Computed values

the product complex of the gas-phase protolysis Sc(N(CH3)2)3 + HBr → Sc(N(CH3)2)2Br + HN(CH3)2 (multiplicity = 1) was studied in ωB97X-D3(BJ), where its Sc–N distance (bond broken in the reaction) equals 2.28 Å, its Mayer bond order for the scandium–nitrogen bond that undergoes cleavage in the reaction equals 0.38, its H–Br distance (bond broken in the reaction) equals 3.47 Å, its Mayer bond order for the hydrogen–bromine bond that undergoes cleavage in the reaction equals 0.00, its d(Sc–Br) for the bond formed by the reaction equals 2.54 Å and its Mayer bond order of the Sc–Br bond formed in the reaction equals 0.88.